| Formula | Symmetry | System | Theory | Remark | Total spin moment per cell [Bohr magnetons] | Highest spin magnetic moment among all atomic sites [Bohr magnetons] |
|---|---|---|---|---|---|---|
| Ba4CaF10 | I4/m | neutral barium vacancy, periodic cell with 30 atoms | optB88-vdW | - | 2 | 0.492 |
| diamond cubic Si | Fd-3m | Mo substituting for Si, 1 in 54 | DFT (PBEsol) | - | 2 | 1.062 |
| Cd7STe6 | R3m | substitutional aluminum impurity at the cadmium site (site 5 of 7), 1/21 substitution | vdW-DF2 | doubtful | 0.247 | 0.017 |
| BaLaCuS3 | Pnma | substitutional arsenic impurity at the sulfur site (site 1 of 3), 1/24 substitution | DFT (PBEsol) | doubtful: the moment doesn't fit the electron count, so bands are partly filled on this k-mesh | 0.889 | 0.131 |